Computed values

Q: What does r²SCAN give for the symmetrical tilt grain boundary (22-43)[1-100] in hcp rhenium (remark: not checked against measurements)?
A: The ideal work of cleavage of the bulk crystal on the GB planes is 7.41 J m-2.